First-principles data

Task: estimate the DFT (r2SCAN) result for monoclinic KNa<sub>3</sub>RuO<sub>5</sub> (C2/m).
Answer: Neel temperature 36 K, mean field temperature 55 K, Curie Weiss temperature -61 K, magnon bandwidth 16 meV, fastest magnon speed 10 km/s and slowest magnon speed 2.4 km/s

Q: What does DFT (r2SCAN) give for triclinic Ag<sub>5</sub>(BF<sub>4</sub>)<sub>2</sub>F<sub>4</sub> (P-1)?
A: The Neel temperature is 9.1 K, the mean field temperature is 17 K, the Curie Weiss temperature is -14 K, the magnon bandwidth is 9.3 meV, the fastest magnon speed is 7.3 km/s and the slowest magnon speed is 0.81 km/s.

Q: What does r²SCAN+U give for orthorhombic Fr<sub>2</sub>RbMnO<sub>4</sub> (Imm2)?
A: The Neel temperature is 0.71 K, the mean field temperature is 2.0 K, the Curie Weiss temperature is -0.49 K, the magnon bandwidth is 0.73 meV and the fastest magnon speed is 0.37 km/s.

Task: estimate the r²SCAN+U result for orthorhombic CoUO<sub>4</sub> (Imma).
Answer: Neel temperature 10 K, mean field temperature 15 K, Curie Weiss temperature 2.5 K, magnon bandwidth 3.8 meV, fastest magnon speed 1.2 km/s and slowest magnon speed 0.51 km/s
Measurements on it find a Néel temperature of 12 K (orthorhombic) and a Curie-Weiss temperature of -23 K.